| Crystal | Symmetry | Case | Method | Remark | Formation energy E_f [eV] |
|---|---|---|---|---|---|
| Sb₂S₃ | R3̄m, No. 166 | neutral vacancy on the sulfur sublattice (6-fold site), 35-atom simulation cell, S-rich chemical potentials | MACE-MPA-0 (machine-learned potential) | doubtful: it includes the strain energy of another functional's geometry | 1.01 |
| Sn₂SSe₃ | P3m1, No. 156 | neutral selenium-on-tin antisite (next to 6 Se), vs. pure elements, 24 atoms/cell | revPBE+D3(BJ) | doubtful: it includes the strain energy of another functional's geometry | 1.46 |
| SnSiC₂ | P4̄m2, No. 115 | neutral carbon-on-silicon antisite, vs. pure elements, 32 atoms/cell | PET-OMat-S (machine-learned potential) | - | 4.55 |
| ZrTiO₄ | I4̄m2, No. 119 | neutral titanium-on-zirconium antisite, biaxially strained by +1.6% in the (001) plane, supercell of 30 atoms, pure-element chemical potentials | LDA | doubtful: it includes the strain energy of another functional's geometry | 1.50 |
| GeSi₂O₆ | C2, No. 5 | neutral vacancy on the oxygen sublattice (site 2 of 3), vs. pure elements, 36 atoms/cell | PBE | - | 5.30 |
| lonsdaleite Si | - | neutral silicon interstitial, vs. pure elements, 36 atoms/cell | PET-OMat-S (machine-learned potential) | - | 3.10 |
| Mo₃C₂P | R32, No. 155 | neutral vacancy on the carbon sublattice, vs. pure elements, 24 atoms/cell | MACE-MPA-0 (machine-learned potential) | - | 0.63 |
| TaWMoN₃ | Pmn2₁, No. 31 | neutral vacancy on the tantalum sublattice, vs. pure elements, 24 atoms/cell | PBEsol | - | 1.08 |